Simulation summary

We ran AM05 on monoclinic NaOH (P21/m) and found that its shear modulus (Hill average) is 16.34 GPa, its Young's modulus (Hill average) is 39.50 GPa, its Poisson's ratio (Hill average) is 0.209, its longitudinal speed of sound in a polycrystal is 4.671 km/s and its transverse speed of sound in a polycrystal is 2.834 km/s.
When PtPdNi2Si4 (Pm, no. 6) (+1% biaxial strain in the (010) plane) is calculated with DFT (LDA), the volume is 13.2 Å³ per atom.
When Ga2AlP3 (P3m1, no. 156) is calculated with GW (G0W0@LDA), the theoretical band gap is 2.27 eV.
We ran DFT-PBEsol on BaFCl (P4/nmm) (+0.75% biaxial strain in the (001) plane) and found that its mean electron mass is 0.55 electron masses.
When SnPbSi6 (P-42m, no. 111) is calculated with MACE-MPA-0 (machine-learned potential), the shear modulus (Hill average) is 26.64 GPa, the Young's modulus (Hill average) is 70.30 GPa, the elastic constant C11 is 91.12 GPa, the elastic constant C12 is 47.86 GPa, the elastic constant C13 is 52.87 GPa and the elastic constant C33 is 94.05 GPa.
We ran r2SCAN+rVV10 on CdZnWO4 (Pmc2_1, no. 26) and found that its theoretical band gap is 0.00 eV.
When Ru2CoNiSi8 (R3m, no. 160) is calculated with DFT-PBE, the volume is 14.1 Å³ per atom.
We ran PET-OMAD-S (machine-learned potential) on Al3CuS3Te2 (P-62m) (remark: without LO-TO splitting) and found that its top optical phonon is 455 cm⁻¹.